Computed values

BEEF-vdW run on rhombohedral sodium zirconium bismuth telluride (NaZr2BiTe2) (#166) finished: density of electronic states g(E) within roughly 0.2 eV on either side of the Fermi level = 0.443 states/eV per atom
PBEsol+SOC run on MnGeO3 (Pmma) (remark: not the ground state) finished: density of electronic states g(E) within roughly 0.2 eV on either side of the Fermi level = 0.150 states/eV per atom, largest local magnetic moment (spin contribution) = 4.339 μ_B, maximum absolute m_orb over all atomic sites = 0.001 μ_B [experiment: MnGeO3 (orthopyroxene (enstatite type), Pbca): ordered moment = 4.37 μB (for Mn, 1.1 K, first Mn sublattice, neutron diffraction)]
AM05 run on monoclinic intermetallic NbNiPt (#15), +4.5% biaxial strain in the (001) plane, other dimensions held finished: density of electronic states g(E) within roughly 0.2 eV on either side of the Fermi level = 0.776 states/eV per atom
r2SCAN+rVV10 run on trigonal ZrTiSe2Te2 (#156), +1% uniaxial strain along [11-20] finished: density of electronic states g(E) within roughly 0.2 eV on either side of the Fermi level = 0.271 states/eV per atom